Simulation summary

We ran SCAN+rVV10 on orthorhombic CaTi2O4 (space group Cmcm, #63) ([100], [001] shear strain component = +4.5%) and found that its electronic DOS in a window of about ±0.4 eV centered on the Fermi energy is 0.422 states/eV per atom. We ran GGA-PBEsol on monoclinic PdSi2 (space group C2/m, #12) and found that its B0 is 142 GPa. When Rb5RhTeO2 (space group P4/mmm) is calculated with GGA-PBEsol, the cell volume per atom is 33 Å^3/atom. We ran r²SCAN on orthorhombic HfIrNiSi2 (space group Cccm, #66) and found that its cell volume per atom is 14 Å^3/atom. We ran OFR2 on MnCN2 (space group P-6m2) and found that its net magnetic moment μ is 0.0 μB/atom. We ran r²SCAN on trigonal Fe2Co3Zn (space group P-3m1, #164) and found that its net magnetic moment μ is 1.6 μB/atom. We ran HSE on tetragonal BeCN2 (space group I-42d, #122) (+0.75% isotropic strain within the (001) plane) and found that its theoretical Eg^dir is 5.951 eV, its hole effective mass (harmonic mean over directions) is 1.728 m_e, its elastic strain energy is 0.271 meV/atom and its average of the two in-plane principal stresses (tension taken as positive) is 0.885 GPa. We ran GGA-PBEsol on cubic VSi4 (space group Im-3m, #229) and found that its Hill-averaged Poisson ratio is 0.258, its speed of sound (longitudinal, polycrystalline) is 7.988 km/s, its S-wave velocity of the polycrystalline material is 4.564 km/s and its θD^el is 600.1 K.